Calculated properties

With r2SCAN on HSE06 geometries, we obtain for In on Ga's site next to Li on Ga's site in wurtzite GaN (space group P63mc) (charge -1, spin 1/2, about Cs symmetry, nucleus: Ga with 4 N at 1.93 to 1.97 Å, 1.94 Å from the atom with the most spin) a ⁶⁹Ga quadrupolar coupling constant C_Q of 15.2 MHz and a N↑ − N↓ in the atom's Voronoi cell of -0.008 electrons.